monoclinic zirconium dioxide, Al_Zr-Vac_O complex, charge 0, spin 1/2, on the O site with 3 Zr at a mean 2.09 Å, about C1 symmetry, nucleus: Zr with 7 O at 2.07 to 2.29 Å, 3.4 Å from the atom with the most spin / HSE06 (remark: not checked against measurements) / quadrupole coupling eQVzz/h of ⁹¹Zr: -26.8 MHz / field-gradient asymmetry η: 0.18